DFT results

When a-Hf19.3Si9.7Ti4.3O66.7 is calculated with r²SCAN with HSE06's shift (remark: a learned potential made the glass), the calculated E_Tauc is 4.39 eV and the refractive index n at λ = 633 nm is 1.933.